First-principles data

Crystal; Symmetry; Case; Functional; Formation energy [eV per atom]
Pd15Se32V; P-1, #2; -; r2SCAN meta-GGA; -0.3
Ag6CdCl8; Fm-3m, #225; -; r2SCAN+rVV10; -0.8
CFO3Tl3; P63/m, #176; -; r2SCAN meta-GGA; -1.4
Co5Fe; Cmmm, #65; -; revTPSS; 0.0
Ge2IrNi3; Pmc21, #26; -; r2SCAN meta-GGA; -0.2
Fe3Hf; P63/mmc, #194; -; r2SCAN meta-GGA; -0.2
BiBrMgS2; C2/m, #12; -; r2SCAN meta-GGA; -1.1
C5Ta2Ti4; C2/m, #12; -; r2SCAN meta-GGA; -1.0
BiHgPt2; P-6m2, #187; -; r2SCAN+rVV10; -0.2
CsK3Li12O16Si4; I4/m, #87; -; r2SCAN meta-GGA; -2.5
Cu2HgSnTe3Se; Cm; -; r2SCAN+rVV10; -0.2
In5Y; Cmmm, #65; -; r2SCAN meta-GGA; -0.3
Ag2GeHgS2Te2; Pmn21, #31; -; r2SCAN+rVV10; -0.2
PRuTm; P-62m, #189; -; r2SCAN meta-GGA; -1.3
InRhSm; P-62m, #189; -; r2SCAN meta-GGA; -0.8
Ag4TiIr3(SO4)8; P-1; -; r2SCANh; -1.3
MnZr27Te26; P-6m2; no spin; r2SCAN meta-GGA; -0.9
TlP5; Pmc21; -; r2SCAN meta-GGA; -0.1
AsGeLa4Te2; P2/m, #10; -; r2SCAN+rVV10; -1.7
Na6Se7Si2; C2/c, #15; -; r2SCAN meta-GGA; -1.1
La3CuO; Cmcm; -; r2SCAN meta-GGA; -1.2
Ir5Pd; Cmmm, #65; -; r2SCAN meta-GGA; 0.1
SrNi3B; Imma; -; r2SCAN+rVV10; -0.2
GeTi5; Cmmm, #65; -; r2SCAN meta-GGA; -0.3